clean Si0.5Ge0.5(100) with the p(2×2) buckled-dimer reconstruction, recoil ejection of Ge from the surface, kick 50° from the outward normal at a random open azimuth to the Ge atom, which has 2 Ge-Ge and 1 Ge-Si bonds to the surface and is outermost, 1.22 nm² cell at 0 K, one trajectory after a recoil of 11.74 eV / r2SCAN molecular dynamics / normal component of the Ge kinetic energy after 14.46 fs: 4.25 eV / normal component of the Ge kinetic energy after 30.63 fs: 3.07 eV / normal component of the Ge kinetic energy after 50.62 fs: 2.21 eV / normal component of the Ge kinetic energy after 71.95 fs: 1.75 eV / normal component of the Ge kinetic energy after 96.1 fs: 1.47 eV / normal component of the Ge kinetic energy after 122.44 fs: 1.16 eV